{"compound": "CoPSe(001) surface", "space_group": "Pbca", "system": "11.1 Å film", "method": "WC", "valence band maximum below the vacuum level [eV]": 4.82}
{"compound": "LiBa₄Ta₃O₁₂", "space_group": "Im3̄m", "system": "neutral Ba monovacancy (V_{Ba}), 40-atom cell", "method": "DFT (PBEsol)", "total spin moment ms of the cell [Bohr magnetons]": 2, "highest spin moment of any atom [Bohr magnetons]": 0.162}